Simulation summary

Task: estimate the r²SCAN result for LuIr2Al [Fm-3m].
Answer: volume per atom 16.0 Å³/atom

Task: estimate the r2SCAN+rVV10 result for CuBe3S4 [P-4m2].
Answer: volume per atom 15.0 Å³/atom

Q: What does PBE give for Ta3RhB4 [Pmmm] (spin-restricted)?
A: The volume per atom is 10.9 Å³/atom.

Task: estimate the r²SCAN result for TlAgF6 [P4_2/m].
Answer: volume per atom 18.1 Å³/atom

Task: estimate the PBE0 result for Cs2AsF5 [I4mm].
Answer: volume per atom 23.7 Å³/atom

Q: What does r²SCAN give for Ni2CoSi [F-43m]?
A: The volume per atom is 10.6 Å³/atom.

Q: What does r²SCAN give for Li6IrO6 [R-3]?
A: The volume per atom is 9.3 Å³/atom.

Q: What does r2SCAN+rVV10 give for Rb2BaCrI6 [P21]?
A: The volume per atom is 42.3 Å³/atom.